According to r2SCAN+rVV10, Rb2Te3 (space group #62) has a m_e*[100] of 0.17 m₀, an electron effective mass m_e* along the c direction of 0.42 m₀ and a conduction-band effective mass along b of 14 m₀. According to r2SCAN+U+rVV10, TlMnFe2Br8 (space group #8) has a conduction-band effective mass along b of 3.0 m₀ and a m_e*[100] of 11 m₀. At the DFT (r2SCAN) level, V3Ni5Sb5 (space group #5) shows a conduction-band effective mass along b of 1.4 m₀, an effective electron mass at 11° to the c direction of 2.0 m₀ and an effective mass of electrons at an angle of 11° to the normal of the (100) plane of 14 m₀. At the r2SCAN+rVV10 level, SrBiCuSe3 (space group #11) shows a conduction-band effective mass along b of 0.15 m₀, a m_e*[100] of 0.44 m₀ and an out-of-plane (⊥ ab) electron effective mass m* of 12 m₀.